formula; symmetry; case; functional; remark; result
B2 NiAl; Pm-3m; Ir on Al's site; r2SCAN; not checked against measurements; isotropic principal value of the elastic dipole (positive if it expands the crystal) 2.0 eV
SrF2(111) facet; -; ligand transfer F* + Al(CH3)3 → CH3* + AlF(CH3)2, which hands CH3 to a top Sr atom (originally bonded to 7 F), lateral cell area of 1.29 nm²; rev-vdW-DF2//r2SCAN+rVV10; "r2SCAN+rVV10 missed its lab check on barriers; no saddle was found; the ligand ends on another atom"; activation barrier (from the adsorbed state) 2.52 eV